formula & space group & system & theory & result \\
\hline
Na$_4$Zn$_3$Sb$_2$O$_{10}$ & Cm, no. 8 & - & r2SCAN & calculated minimum direct band gap 2.68 eV \\
Al$_{18}$Ga$_{30}$N$_{48}$ doped with tin & - & - & HSE (32% exact exchange) & energy above the strain-free binary end members 9 meV per cation \\
BaPtHg & P4/nmm, no. 129 & - & r2SCAN & calculated energy gap 0.00 eV \\
BaCaSn & Pnma & - & r2SCAN & net magnetic moment μ 0.00 μB/atom \\
Sr$_2$SnF$_6$ & C2/m, no. 12 & - & PET-MAD corrected by r2SCAN+rVV10, by classical dynamics & log₁₀ D*_F (800 K, perfect crystal, MD with DFT-corrected potential, value or upper limit) -5.35 cm²/s; log F-ion conductivity (or upper bound) of the defect-free crystal at 800 K -0.07 log₁₀ of S/cm \\
AgScP$_2$S$_6$ & P$\bar{3}$1c, no. 163 & - & HSE06+D3 & net magnetic moment μ 0.00 μB/atom \\
WCr3B4 & Imm2 & - & r2SCAN & maximum magnetic moment on an individual atom 1.05 Bohr magnetons; magnetic polarization J 0.00 T; absolute value of the spin polarization at E$_F$ 0.0 %; energetic preference for ferromagnetism over the lowest-lying alternative ordering -32 meV per magnetic atom \\
lanarkite (Pb$_2$O(SO$_4$)) & - & - & DD-r2SCANH with spin-orbit coupling & calculated energy gap 5.22 eV \\
BiGaS$_3$ & Ama2, no. 40 & - & optB86b-vdW & E$_f$ -0.53 eV atom⁻¹ \\
NiPd$_2$As$_2$ & Ibam, no. 72 & - & r2SCAN & E$_f$ -0.38 eV atom⁻¹ \\
Pd/Ni/Rh(111) at 100 °C & - & - & RPBE energies in a Boltzmann average over cells with 0 to 3 CO & CO surface coverage 0.25 ML \\
Ba$_2$La$_2$Rh$_7$ & P$\bar{3}$m1, no. 164 & (0001) surface & PBE & surface formation energy 0.16 J/m2 \\
Sr$_2$SiSe$_4$ & P2$_1$, no. 4 & sodium atom occupying a strontium lattice site & the study of a defect (r2SCAN+rVV10, against HSE06's band edges, with one trapped carrier's self-interaction removed) & defect formation energy (DFE) with E$_F$ at the center of the band gap, under defect-favoring growth conditions -0.49 eV \\
Na$_3$SbO$_3$ & I$\bar{4}$3m, no. 217 & - & r2SCAN (on a learned potential's structures, which DFT didn't relax again where its forces were small, with any size correction from that potential's own relaxations) & activation barrier for sodium vacancy migration in three dimensions 0.64 eV \\
threefold vacancy beside Al in polar HfO2 at Δμ(O) = −3 eV & - & - & HSE06 & first-electron relaxation energy 1.18 eV; effective electron correlation energy U 0.237 eV; binding energy E$_b$ 1.33 eV \\
InNbS$_2$ & P$\bar{6}$m2, no. 187 & (0001) surface & PBE & E$_{vac}$ − E$_F$ 3.55 eV \\